Crystal & Space group & Method & Result \\
\hline
BiMgF5 & P21/c & DFT (r2SCAN) & electron density-of-states effective mass 0.93 m0; 300 K effective density of conduction-band states N$_{C}$ 2.2e+19 cm^-3; ΔE to next CB 0.82 eV; effective mass (holes) 6.7 m0; hole DOS effective mass 11 m0; effective density of states at the valence band edge at 300 K 8.6e+20 cm^-3 \\
FeLiBr$_{4}$ & I$\bar{4}$, tetragonal & r2SCAN+U+rVV10 & electron density-of-states effective mass 15 m0; 300 K effective density of conduction-band states N$_{C}$ 1.4e+21 cm^-3; spacing of the two lowest conduction bands in the spin channel of the CBM 0.00 eV; effective mass (holes) 3.1 m0; hole DOS effective mass 3.3 m0; effective density of states at the valence band edge at 300 K 1.5e+20 cm^-3 \\
AlGeBr$_{5}$ & Cc, monoclinic & r2SCAN+rVV10 & electron density-of-states effective mass 2.3 m0; 300 K effective density of conduction-band states N$_{C}$ 8.9e+19 cm^-3; ΔE to next CB 0.24 eV; effective mass (holes) 1.0 m0; hole DOS effective mass 1.5 m0; effective density of states at the valence band edge at 300 K 4.6e+19 cm^-3 \\
Li4Np3S8 & R-3m & DFT (r2SCAN) & electron density-of-states effective mass 6.1 m0; 300 K effective density of conduction-band states N$_{C}$ 3.8e+20 cm^-3; spacing of the two lowest conduction bands in the spin channel of the CBM 0.05 eV; effective mass (holes) 11 m0; hole DOS effective mass 7.9 m0; effective density of states at the valence band edge at 300 K 5.6e+20 cm^-3 \\
Fr3TeF8 & I-42m & DFT (r2SCAN) & electron density-of-states effective mass 5.0 m0; 300 K effective density of conduction-band states N$_{C}$ 2.8e+20 cm^-3; spacing of the two lowest conduction bands in the spin channel of the CBM 3.83 eV; effective mass (holes) 10 m0; hole DOS effective mass 12 m0; effective density of states at the valence band edge at 300 K 1e+21 cm^-3 \\
FeAgF$_{4}$ & Pmna, orthorhombic & r2SCAN+U & electron density-of-states effective mass 23 m0; 300 K effective density of conduction-band states N$_{C}$ 2.9e+21 cm^-3; spacing of the two lowest conduction bands in the spin channel of the CBM 0.07 eV; effective mass (holes) 4.4 m0; hole DOS effective mass 4.7 m0; effective density of states at the valence band edge at 300 K 2.6e+20 cm^-3 \\
Ag$_{6}$Br$_{5}$Cl & P3m1, trigonal & r2SCAN+rVV10 & electron density-of-states effective mass 0.29 m0; 300 K effective density of conduction-band states N$_{C}$ 4e+18 cm^-3; ΔE to next CB 0.57 eV; effective mass (holes) 3.4 m0; hole DOS effective mass 4.0 m0; effective density of states at the valence band edge at 300 K 2e+20 cm^-3 \\
C$_{4}$H$_{6}$FN$_{3}$Zn & I$\bar{4}$2d, tetragonal & r2SCAN+rVV10 & electron density-of-states effective mass 2.8 m0; 300 K effective density of conduction-band states N$_{C}$ 1.2e+20 cm^-3; ΔE to next CB 0.09 eV; effective mass (holes) 5.0 m0; hole DOS effective mass 13 m0; effective density of states at the valence band edge at 300 K 1.2e+21 cm^-3 \\
PaSc$_{2}$Rb$_{2}$Se$_{6}$ & C2/m, monoclinic & r2SCAN+rVV10 & electron density-of-states effective mass 1.8 m0; 300 K effective density of conduction-band states N$_{C}$ 6.1e+19 cm^-3; spacing of the two lowest conduction bands in the spin channel of the CBM 0.06 eV; absolute energy difference between the majority- and minority-spin conduction band edges 0.08 eV; hole DOS effective mass 13 m0; effective density of states at the valence band edge at 300 K 1.2e+21 cm^-3 \\
barium tetrafluoroborate (Ba(BF$_{4}$)$_{2}$) & C2/m, monoclinic & DFT (r2SCAN) & electron density-of-states effective mass 1.0 m0; 300 K effective density of conduction-band states N$_{C}$ 2.7e+19 cm^-3; ΔE to next CB 0.70 eV; effective mass (holes) 17 m0; hole DOS effective mass 17 m0; effective density of states at the valence band edge at 300 K 1.8e+21 cm^-3 \\
NpPrLi$_{2}$O$_{2}$Se$_{2}$ & P4mm, tetragonal & DFT (r2SCAN) & electron density-of-states effective mass 0.51 m0; 300 K effective density of conduction-band states N$_{C}$ 9.1e+18 cm^-3; spacing of the two lowest conduction bands in the spin channel of the CBM 0.13 eV; effective mass (holes) 22 m0; hole DOS effective mass 20 m0; effective density of states at the valence band edge at 300 K 2.2e+21 cm^-3 \\
Sn$_{2}$AlNaF$_{8}$ & P$\bar{1}$, triclinic & DFT (r2SCAN) & electron density-of-states effective mass 1.6 m0; 300 K effective density of conduction-band states N$_{C}$ 5.2e+19 cm^-3; ΔE to next CB 0.34 eV; effective mass (holes) 5.1 m0; hole DOS effective mass 11 m0; effective density of states at the valence band edge at 300 K 8.9e+20 cm^-3 \\
Li$_{3}$HF$_{2}$ & P3m1, trigonal & DFT (r2SCAN) & electron density-of-states effective mass 0.85 m0; 300 K effective density of conduction-band states N$_{C}$ 2e+19 cm^-3; ΔE to next CB 2.51 eV; effective mass (holes) 2.1 m0; hole DOS effective mass 5.5 m0; effective density of states at the valence band edge at 300 K 3.2e+20 cm^-3 \\
Sr$_{3}$IO$_{6}$ & R$\bar{3}$, rhombohedral & DFT (r2SCAN) & electron density-of-states effective mass 1.2 m0; 300 K effective density of conduction-band states N$_{C}$ 3.4e+19 cm^-3; ΔE to next CB 1.48 eV; effective mass (holes) 3.1 m0; hole DOS effective mass 2.7 m0; effective density of states at the valence band edge at 300 K 1.1e+20 cm^-3 \\
ordered AlSeI$_{0.5}$Cl$_{0.5}$ & Cm, monoclinic & r2SCAN+rVV10 & electron density-of-states effective mass 1.8 m0; 300 K effective density of conduction-band states N$_{C}$ 6e+19 cm^-3; ΔE to next CB 0.58 eV; effective mass (holes) 0.83 m0; hole DOS effective mass 3.2 m0; effective density of states at the valence band edge at 300 K 1.4e+20 cm^-3 \\
rock-salt indium nitride & Fm$\bar{3}$m, cubic & DFT (r2SCAN) & electron density-of-states effective mass 0.091 m0; 300 K effective density of conduction-band states N$_{C}$ 6.9e+17 cm^-3; effective mass (holes) 0.56 m0; hole DOS effective mass 11 m0; effective density of states at the valence band edge at 300 K 9.5e+20 cm^-3; VB1–VB2 splitting 0.00 eV \\
Ba5Y8Co4O21 & I4/m & r2SCAN+U & electron density-of-states effective mass 0.99 m0; 300 K effective density of conduction-band states N$_{C}$ 2.5e+19 cm^-3; spacing of the two lowest conduction bands in the spin channel of the CBM 0.32 eV; absolute energy difference between the majority- and minority-spin conduction band edges 0.91 eV; effective mass (holes) 3.9 m0; hole DOS effective mass 4.9 m0 \\
PuHoNa$_{2}$Te$_{4}$ & P2/m, monoclinic & r2SCAN+rVV10 & electron density-of-states effective mass 12 m0; 300 K effective density of conduction-band states N$_{C}$ 1e+21 cm^-3; spacing of the two lowest conduction bands in the spin channel of the CBM 0.01 eV; effective mass (holes) 0.57 m0; hole DOS effective mass 0.71 m0; effective density of states at the valence band edge at 300 K 1.5e+19 cm^-3 \\
AlZnLa$_{3}$S$_{7}$ & P6$_{3}$, hexagonal & DFT (r2SCAN) & electron density-of-states effective mass 2.3 m0; 300 K effective density of conduction-band states N$_{C}$ 8.8e+19 cm^-3; ΔE to next CB 0.14 eV; effective mass (holes) 1.4 m0; hole DOS effective mass 2.0 m0; effective density of states at the valence band edge at 300 K 7e+19 cm^-3 \\
AgTlICl & P3m1, trigonal & r2SCAN+rVV10 & electron density-of-states effective mass 0.39 m0; 300 K effective density of conduction-band states N$_{C}$ 6.2e+18 cm^-3; ΔE to next CB 2.32 eV; effective mass (holes) 1.4 m0; hole DOS effective mass 4.0 m0; effective density of states at the valence band edge at 300 K 2e+20 cm^-3 \\
C$_{13}$H$_{8}$O$_{3}$S & C2/c, monoclinic & r2SCAN+rVV10 & electron density-of-states effective mass 5.8 m0; 300 K effective density of conduction-band states N$_{C}$ 3.5e+20 cm^-3; ΔE to next CB 0.00 eV; effective mass (holes) 8.5 m0; hole DOS effective mass 12 m0; effective density of states at the valence band edge at 300 K 1e+21 cm^-3 \\
PdRbHCl$_{6}$ & P$\bar{1}$, triclinic & r2SCAN+rVV10 & electron density-of-states effective mass 2.4 m0; 300 K effective density of conduction-band states N$_{C}$ 9.5e+19 cm^-3; ΔE to next CB 0.33 eV; effective mass (holes) 2.2 m0; hole DOS effective mass 5.3 m0; effective density of states at the valence band edge at 300 K 3.1e+20 cm^-3 \\
RbNiPdF6 & C2 & r2SCAN+U & electron density-of-states effective mass 10 m0; 300 K effective density of conduction-band states N$_{C}$ 8.5e+20 cm^-3; spacing of the two lowest conduction bands in the spin channel of the CBM 3.87 eV; absolute energy difference between the majority- and minority-spin conduction band edges 0.52 eV; effective mass (holes) 19 m0; hole DOS effective mass 12 m0 \\
Sr$_{6}$YFeB$_{6}$O$_{18}$ & R$\bar{3}$, rhombohedral & r2SCAN+U & electron density-of-states effective mass 23 m0; 300 K effective density of conduction-band states N$_{C}$ 2.8e+21 cm^-3; spacing of the two lowest conduction bands in the spin channel of the CBM 0.00 eV; absolute energy difference between the majority- and minority-spin conduction band edges 2.84 eV; effective mass (holes) 11 m0; hole DOS effective mass 9.3 m0 \\